| formula | symmetry | system | theory | density of electronic states g(E) within roughly 0.4 eV on either side of the Fermi level [states/eV per atom] |
|---|---|---|---|---|
| ScRhGa | Pnma | on the lattice of ScRhSi | r2SCAN+SOC | 0.592 |
| NiSiP2 | Ima2 | - | BEEF-vdW | 0.483 |